Simulation summary

crystal & space group & case & method & remark & result & observed \\
\hline
ZnSe (zinc selenide) & P3m1 & constrained to the ZnS lattice & DFT (PBE) & - & hole mass (harmonic mean over directions) 0.270 m_e & unstrained ZnSe (F-43m): hole mass 0.6 m_e (density-of-states) \\
AlB5N6 & P-62m & -4.5% strain along the [1-100] axis, no transverse cell relaxation & PBE+D3(BJ) & - & hole mass (harmonic mean over directions) 1.075 m_e; energy relative to the unstrained cell 48.71 meV/atom; uniaxial stress, positive in tension -37.62 GPa & - \\
laurionite (HPbOCl) & - & under +4.5% shear between [001] and [010] & DFT-LDA & doubtful & hole mass (harmonic mean over directions) 1.324 m_e & - \\
rock-salt rubidium bromide & Fm-3m & - & r2SCAN meta-GGA & - & hole mass (harmonic mean over directions) 1.528 m_e; melting point 864.2 K & melting point 950 K \\